DFT results

## bare β-Si3N4(0001), Si atom (in C6H17N2Si; bonded to 2 C and 2 N, and to N of the surface) of reacted SiMe2(NMe2)2 (split into C6H17N2Si (on N and Si) and H (on N)), coverage 0.67 per nm²
PBEsol ΔSCF on r²SCAN+rVV10 geometries results
remark: its lab check passed, but had no case like this; the surface is metastable, as it has a lower form; other products may be lower
Si 2p3/2 binding energy (referenced to the vacuum level of the adsorbate-free surface, calibrated to one measured line): 107.51 eV
Si 2p3/2 binding energy shift relative to the substrate peak: 0.79 eV

## silicon (100) surface (2×1) whose dimers each carry one hydrogen atom and one OH group, with all the groups on the same side of the row, surface Si atom (bonded to O and 2 Si, and to O of the adsorbate; 1.4 Å below the adsorbate-free surface's top heavy atom) beside reacted HCHO (inserted into a surface Si-Si bond), coverage = 0.85/nm2
r²SCAN ΔSCF on r²SCAN+rVV10 geometries results
remark: the surface is metastable, as it has a lower form; other products may be lower
Si 2p3/2 binding energy (referenced to the vacuum level of the adsorbate-free surface, calibrated to one measured line): 105.26 eV
Si 2p3/2 binding energy shift relative to the substrate peak: 1.69 eV
initial-state term of ΔEB(Si 2p3/2) relative to the substrate line: 0.90 eV
final-state contribution to the Si 2p3/2 core-level shift relative to the substrate peak: 0.79 eV

## amorphous SiO2 with surface densities of 2.1 OSi(CH3)3 and 2.1 OH per nm², surface Si atom (bonded to O and 2 C, and to O of the adsorbate; 1.7 Å below the adsorbate-free surface's top heavy atom) beside reacted butanal (turned into C5H11O (with CH3 from the slab, on Si)), coverage = 0.69/nm2
PBEsol ΔSCF on r²SCAN+rVV10 geometries results
remark: its lab check passed, but had no case like this; one small patch, and a learned potential made the glass; the surface is metastable, as it has a lower form; other products may be lower
Si 2p3/2 binding energy (referenced to the vacuum level of the adsorbate-free surface, calibrated to one measured line): 106.07 eV
Si 2p3/2 binding energy shift relative to the substrate peak: -2.06 eV